{"formula": "monoclinic Ti₂Nb₃N₅", "sg": "C2/m", "case": "(001) facet, d_slab = 14.5 Å", "xc": "HSE06", "density of states within about 0.2 eV of the Fermi level [states/eV per atom]": 0.301}
{"formula": "Nb2W4Mo3", "sg": "P-3m1", "case": "(0001) surface, 8.2 Å film", "xc": "LDA", "density of states within about 0.2 eV of the Fermi level [states/eV per atom]": 0.879}
{"formula": "monoclinic Nb₂V₂C₃", "sg": "C2/m", "case": "(001) facet, d_slab = 5.0 Å", "xc": "HSE06", "density of states within about 0.2 eV of the Fermi level [states/eV per atom]": 0.276}
{"formula": "trigonal Pd₂In₃", "sg": "P3̄m1", "case": "(112̄0) facet, d_slab = 9.1 Å", "xc": "r2SCAN", "density of states within about 0.2 eV of the Fermi level [states/eV per atom]": 0.381}
{"formula": "rhombohedral Sc₄IrCu₂In", "sg": "R3̄m", "xc": "PBEsol", "density of states within about 0.2 eV of the Fermi level [states/eV per atom]": 0.630, "shear modulus (Hill average) [GPa]": 43.14, "Young's modulus (Hill average) [GPa]": 113.9, "elastic constant C11 [GPa]": 169.2, "elastic constant C12 [GPa]": 87.89, "elastic constant C13 [GPa]": 59.75}
{"formula": "tetragonal CaPb", "sg": "P4/mmm", "xc": "HSE06", "density of states within about 0.2 eV of the Fermi level [states/eV per atom]": 0.314}
{"formula": "Zr3RhNi2Ga3", "sg": "P-62m", "case": "(10-10) surface, 12.0 Å film", "xc": "r2SCAN+rVV10", "density of states within about 0.2 eV of the Fermi level [states/eV per atom]": 0.724}
{"formula": "orthorhombic La₂PtPd₂", "sg": "Immm", "case": "(100) facet, d_slab = 12.4 Å", "xc": "HSE06", "remark": "doubtful", "density of states within about 0.2 eV of the Fermi level [states/eV per atom]": 0.439}
{"formula": "tetragonal HfZr₂Cu", "sg": "P4/mmm", "case": "(110) facet, d_slab = 11.1 Å", "xc": "PBEsol", "density of states within about 0.2 eV of the Fermi level [states/eV per atom]": 1.295}
{"formula": "orthorhombic Nb₂RhAu₂", "sg": "Immm", "xc": "rVV10", "density of states within about 0.2 eV of the Fermi level [states/eV per atom]": 0.714}
{"formula": "cubic Pd₂AgSn", "sg": "Fm3̄m", "case": "(110) facet, d_slab = 6.8 Å", "xc": "LDA", "density of states within about 0.2 eV of the Fermi level [states/eV per atom]": 0.487}
{"formula": "hexagonal UPdGa", "sg": "P6̄2m", "case": "(101̄0) facet, d_slab = 17.6 Å", "xc": "LDA", "density of states within about 0.2 eV of the Fermi level [states/eV per atom]": 2.140, "spin polarisation near the Fermi level [%]": 70.68, "largest spin moment on one atom [μB]": 2.250}
{"formula": "LaRhCuZn", "sg": "R3m", "case": "(11-20) surface, 4.3 Å film", "xc": "r2SCAN+SOC", "remark": "doubtful", "density of states within about 0.2 eV of the Fermi level [states/eV per atom]": 0.571}
{"formula": "cubic CoGaGe", "sg": "F4̄3m", "case": "(110) facet, d_slab = 11.8 Å", "xc": "WC", "density of states within about 0.2 eV of the Fermi level [states/eV per atom]": 0.703}
{"formula": "rhombohedral SrIr₂CuGa₄", "sg": "R3̄m", "case": "(112̄0) facet, d_slab = 8.5 Å", "xc": "HSE06", "remark": "doubtful", "density of states within about 0.2 eV of the Fermi level [states/eV per atom]": 0.288}
{"formula": "monoclinic Sr₅Ca₂", "sg": "C2/m", "case": "(001) facet, d_slab = 9.1 Å", "xc": "MGGAC", "density of states within about 0.2 eV of the Fermi level [states/eV per atom]": 1.099}
{"formula": "orthorhombic VNi₃", "sg": "Pmmn", "xc": "r2SCAN+rVV10", "density of states within about 0.2 eV of the Fermi level [states/eV per atom]": 0.777}
{"formula": "hexagonal Y₄InSnC₂", "sg": "P6̄m2", "xc": "r2SCAN", "density of states within about 0.2 eV of the Fermi level [states/eV per atom]": 0.381}
{"formula": "tetragonal SrRhSn", "sg": "P4/nmm", "case": "(100) facet, d_slab = 9.0 Å", "xc": "PBEsol", "density of states within about 0.2 eV of the Fermi level [states/eV per atom]": 0.567}
{"formula": "CaZr4Zn5", "sg": "P4/mmm", "case": "(101) surface, 6.6 Å film", "xc": "PBEsol", "density of states within about 0.2 eV of the Fermi level [states/eV per atom]": 1.244}
{"formula": "hexagonal Zr₃Ti₃Ge₂Si", "sg": "P6̄2m", "case": "(101̄0) facet, d_slab = 12.1 Å", "xc": "r2SCAN+SOC", "density of states within about 0.2 eV of the Fermi level [states/eV per atom]": 0.826}
{"formula": "tetragonal BaMg₂AuSi", "sg": "I4mm", "case": "(100) facet, d_slab = 9.1 Å", "xc": "optB88-vdW", "density of states within about 0.2 eV of the Fermi level [states/eV per atom]": 0.487}
{"formula": "monoclinic Hf₂PdSi₂", "sg": "C2/m", "case": "(100) facet, d_slab = 8.9 Å", "xc": "PBEsol", "density of states within about 0.2 eV of the Fermi level [states/eV per atom]": 0.599}
{"formula": "RuB", "case": "(101̄0)-cut slab, t ≈ 12 Å, outermost B atoms replaced with C", "xc": "HSE06", "density of states within about 0.2 eV of the Fermi level [states/eV per atom]": 0.241}
{"formula": "tetragonal MgSnP", "sg": "P4/nmm", "xc": "r2SCAN", "density of states within about 0.2 eV of the Fermi level [states/eV per atom]": 0.227}
{"formula": "Ti₂NbRu₃", "case": "(110)-cut slab, thickness ≈ 9 Å, indexed as {110} in the underlying cubic cell, Ir substituted for the outermost Ru", "xc": "vdW-DF3-opt1", "density of states within about 0.2 eV of the Fermi level [states/eV per atom]": 0.528}
{"formula": "monoclinic EuGa", "sg": "C2/m", "case": "(001) facet, d_slab = 5.2 Å", "xc": "r2SCAN", "density of states within about 0.2 eV of the Fermi level [states/eV per atom]": 1.258, "spin polarisation near the Fermi level [%]": 29.98, "largest spin moment on one atom [μB]": 6.609}
{"formula": "rhombohedral LaNi₂In", "sg": "R3̄m", "case": "(112̄0) facet, d_slab = 11.1 Å", "xc": "r2SCAN", "density of states within about 0.2 eV of the Fermi level [states/eV per atom]": 0.707}
{"formula": "La2AsSe", "sg": "I41/amd", "case": "(001) surface, 12.1 Å film", "xc": "PBEsol", "density of states within about 0.2 eV of the Fermi level [states/eV per atom]": 0.401}
{"formula": "W3MoCr2", "sg": "P4/mmm", "case": "(110) surface, 8.6 Å film", "xc": "LDA", "density of states within about 0.2 eV of the Fermi level [states/eV per atom]": 0.936}
{"formula": "monoclinic TaMo₂Se₆", "sg": "Cm", "xc": "r2SCAN+D3(BJ)", "density of states within about 0.2 eV of the Fermi level [states/eV per atom]": 0.363}
{"formula": "orthorhombic CoNiGeSi", "sg": "Pmm2", "case": "(110) facet, d_slab = 4.4 Å", "xc": "PBEsol", "density of states within about 0.2 eV of the Fermi level [states/eV per atom]": 0.920}